Simulation summary

According to DFT (r2SCAN), the hcp Ru(0001) / Mo-terminated A15 Mo3Al(001) junction (stack given from the bottom upwards, 15:4 matched surface cells, coherency strain up to 1.7%, azimuthal misorientation 14° between successive crystals' close-packed rows) (remark: an idealized interface; a lower structure may exist) has a net charge per unit area of the bottom Ru from Bader analysis of -6.0 e/nm² and an upper-Mo3Al net Bader charge per unit area of 6.0 e/nm².